Simulation summary

A Zn atom (neighbours O at 1.86, 1.90 and 2.05 Å; nearest metal In at 2.95 Å; 1.92 Å from the defect) at an O vacancy (charge +1; the missing O was bonded to 1 In and 3 Zn; nearest metals Zn at 1.9 Å, Zn at 2.1 Å, In at 2.1 Å, Zn at 2.5 Å and Ga at 3.3 Å) in amorphous InGaZnO4 was studied in LAK on r2SCAN geometries (remark: a learned potential made the glass; it may ionize in a larger cell; this form is never the stable one in HSE06), where its s-orbital spin population in the atom's PAW sphere equals 0.036 electrons, its p spin population ρ$_p$ inside the atom's PAW sphere equals 0.033 electrons and its atomic d spin population ρ$_d$ within the PAW radius equals 0.006 electrons.